Simulation summary

We ran SevenNet-l3i5 (machine-learned potential) on GaIn3N4 (space group P3m1) and found that its Hill-averaged shear modulus GH is 55.47 GPa, its VRH Young's modulus is 146.1 GPa, its single-crystal elastic constant C11 is 208.6 GPa, its single-crystal elastic constant C12 is 101.2 GPa, its single-crystal elastic constant C13 is 84.53 GPa and its single-crystal elastic constant C33 is 243.1 GPa. When AlN3ScY (space group P3m1) is calculated with LDA, the Hill-averaged shear modulus GH is 130.7 GPa, the VRH Young's modulus is 326.1 GPa, the single-crystal elastic constant C11 is 390.9 GPa, the single-crystal elastic constant C12 is 138.6 GPa and the single-crystal elastic constant C13 is 107.6 GPa. When α-cesium lead triiodide (space group Pm-3m) is calculated with PBEsol, the Hill-averaged shear modulus GH is 7.46 GPa, the VRH Young's modulus is 19.60 GPa, the single-crystal elastic constant C11 is 43.68 GPa, the single-crystal elastic constant C12 is 4.35 GPa and the single-crystal elastic constant C44 is 3.37 GPa. When Ga3PSb2 (space group I-4m2) is calculated with MACE-MPA-0 (machine-learned potential), the Hill-averaged shear modulus GH is 29.26 GPa, the VRH Young's modulus is 74.76 GPa, the single-crystal elastic constant C11 is 96.26 GPa, the single-crystal elastic constant C12 is 21.41 GPa, the single-crystal elastic constant C13 is 45.63 GPa and the single-crystal elastic constant C33 is 88.60 GPa. When FeSi-type rhodium silicide is calculated with PET-OMat-S (machine-learned potential), the Hill-averaged shear modulus GH is 82.83 GPa, the VRH Young's modulus is 219.9 GPa, the single-crystal elastic constant C11 is 303.1 GPa, the single-crystal elastic constant C12 is 167.1 GPa, the single-crystal elastic constant C44 is 94.48 GPa and the Poisson's ratio (Hill) is 0.327. We ran PET-MAD-S 1.6 (machine-learned potential) on NaSnIBr2 (space group P4/mmm) and found that its Hill-averaged shear modulus GH is 6.56 GPa, its VRH Young's modulus is 17.69 GPa, its single-crystal elastic constant C11 is 47.09 GPa, its single-crystal elastic constant C12 is 7.42 GPa, its single-crystal elastic constant C13 is 5.42 GPa and its single-crystal elastic constant C33 is 44.04 GPa. We ran PET-OMat-S (machine-learned potential) on Al2RhRu (space group P4/mmm) and found that its Hill-averaged shear modulus GH is 106.9 GPa, its VRH Young's modulus is 270.4 GPa, its single-crystal elastic constant C11 is 324.0 GPa, its single-crystal elastic constant C12 is 121.2 GPa, its single-crystal elastic constant C13 is 126.3 GPa and its single-crystal elastic constant C33 is 331.8 GPa. We ran MACE-MPA-0 (machine-learned potential) on GeTi3O8 (space group C2/m) and found that its Hill-averaged shear modulus GH is 106.6 GPa, its VRH Young's modulus is 271.2 GPa, its Poisson's ratio (Hill) is 0.272, its longitudinal wave velocity of the polycrystalline aggregate is 8.636 km s⁻¹, its vt (polycrystal) is 4.834 km s⁻¹ and its ΘD (elastic) is 732.9 K. When wurtzite GeSi is calculated with PBE, the Hill-averaged shear modulus GH is 55.75 GPa, the VRH Young's modulus is 133.7 GPa, the single-crystal elastic constant C11 is 157.6 GPa, the single-crystal elastic constant C12 is 39.04 GPa and the single-crystal elastic constant C13 is 23.25 GPa. We ran PET-OMat-S (machine-learned potential) on HgS6Zn5 (space group P3m1) and found that its Hill-averaged shear modulus GH is 30.78 GPa, its VRH Young's modulus is 79.74 GPa, its single-crystal elastic constant C11 is 102.7 GPa, its single-crystal elastic constant C12 is 45.85 GPa, its single-crystal elastic constant C13 is 39.61 GPa and its single-crystal elastic constant C33 is 130.6 GPa. We ran PBEsol on AlCu2GaO4 (space group P-3m1) and found that its Hill-averaged shear modulus GH is 71.67 GPa, its VRH Young's modulus is 189.1 GPa, its single-crystal elastic constant C11 is 268.4 GPa, its single-crystal elastic constant C12 is 83.30 GPa and its single-crystal elastic constant C13 is 103.3 GPa. We ran PBEsol on niobium phosphide (space group Fm-3m) and found that its Hill-averaged shear modulus GH is 88.52 GPa, its VRH Young's modulus is 229.1 GPa, its single-crystal elastic constant C11 is 448.4 GPa, its single-crystal elastic constant C12 is 54.21 GPa and its single-crystal elastic constant C44 is 48.32 GPa.